According to r2SCAN+rVV10, monoclinic C11H11N5O7 (Cc, #9) has a nearest neighbours (H–N) of 1.04 Å, a nearest neighbours (C–H) of 1.08 Å, a nearest neighbours (O–N) of 1.22 Å, a nearest neighbours (C–O) of 1.24 Å, a nearest neighbours (C–N) of 1.34 Å and a nearest neighbours (C–C) of 1.36 Å.
At the r2SCAN+rVV10 level, monoclinic SrGeSe2 (C2/c, #15) shows a nearest neighbours (Ge–Se) of 2.55 Å and a nearest neighbours (Sr–Se) of 3.07 Å.